First-principles data

Q: What does HSE06 hybrid DFT give for Si incorporated on the Hf sublattice paired with a missing O atom (SiHf–VO) in monoclinic HfO2 [No. 14] (charge +1, spin 1/2, on the O site with 3 Hf at a mean 2.08 Å, about C1 symmetry, nucleus: Hf with 6 O at 2.02 to 2.29 Å, 3.8 Å from the atom with the most spin) (remark: hardly checked against measurements for such a metal; this charge is never the stable one; the orbital term is left out, and may be large; the isotropic part lacks core polarization)?
A: The hafnium-177 hyperfine interaction tensor eigenvalue closest to zero is 224 MHz, the ¹⁷⁷Hf HFC principal value Aii (second largest in magnitude) is 230 MHz and the ¹⁷⁷Hf HFC principal value Aii (greatest in magnitude) is 260 MHz.